Computed values

Formula  Symmetry  System  Method  Remark  Energy of formation [eV]
AgNaRbSb  P2$_{1}$/m  neutral Rb$_{i}$ center, relative to the pure elements, supercell of 32 atoms  MS-PBEl  doubtful: it includes the strain energy of another functional's geometry  1.66
Pt4Pd5In4  P-1  neutral Pt vacancy (site 1 of 2), 26-atom cell, from the pure elements  optB88-vdW  doubtful: it includes the strain energy of another functional's geometry  0.69
Al$_{3}$Ru$_{4}$Ti  I4/mmm  neutral V$_{Al}$ center (site 2 of 2), relative to the pure elements, supercell of 32 atoms  rev-vdW-DF2  doubtful: it includes the strain energy of another functional's geometry  4.28
Hf$_{10}$PtSb$_{5}$  C2  neutral H$_{i}$ center, relative to the pure elements, supercell of 32 atoms  PBEsol  -  -0.80
Ti2As  P31m  neutral As vacancy (site 2 of 2), 54-atom cell, As-rich  HSE06  doubtful: it includes the strain energy of another functional's geometry  3.69
Mo$_{5}$V$_{3}$  Im$\bar{3}$m  neutral v$_{Mo}$ center (next to 2 Mo and 6 V), 32-atom cell, Mo-rich growth conditions  PBEsol  -  3.80
MnPt$_{3}$Sb$_{8}$  R$\bar{3}$  neutral V$_{Sb}$ center (next to 3 Pt and 1 Sb), relative to the pure elements, supercell of 24 atoms  PBEsol  not the ground state  2.84
In$_{3}$O$_{2}$Sr$_{9}$  P$\bar{3}$m1  neutral In$_{i}$ center, relative to the pure elements, supercell of 28 atoms  r2SCAN+SOC  -  2.28
BiIn$_{3}$Te$_{6}$  -  neutral Te$_{In}$ center (6-fold site) in a sheet, relative to the pure elements, supercell of 40 atoms  LDA  doubtful: it includes the strain energy of another functional's geometry  1.21
MgS$_{8}$Zn$_{7}$  P3m1  neutral Mg$_{Zn}$ center (site 1 of 3), relative to the pure elements, supercell of 32 atoms  r2SCAN  -  -1.25
TiRuAl2  F-43m  neutral Ti-on-Ru antisite, 32-atom cell, from the pure elements  PBEsol  -  2.52
Ga$_{7}$PdY$_{2}$  P$\bar{4}$m2  neutral V$_{Ga}$ center (site 5 of 5), relative to the pure elements, supercell of 30 atoms  r2SCAN  doubtful: a label or description may not fit the structure that was computed  0.00
Co$_{2}$IrNi  I$\bar{4}$m2  neutral V$_{Ir}$ center, relative to the pure elements, supercell of 32 atoms  PBEsol  -  1.87
SnSiGe2  P3m1  neutral Si-on-Ge antisite (site 4 of 4), 32-atom cell, from the pure elements  HSE06  doubtful: it includes the strain energy of another functional's geometry  0.09
Zr3TaS8  R-3m  neutral C interstitial, 24-atom cell, from the pure elements  HSE06+D3(BJ)  doubtful: it includes the strain energy of another functional's geometry  2.25
Nb$_{5}$RhTa$_{2}$  I4/mmm  neutral Rh$_{Nb}$ center (next to 2 Nb, 2 Rh and 4 Ta), relative to the pure elements, supercell of 32 atoms  PET-OMat-S (machine-learned potential)  -  -0.45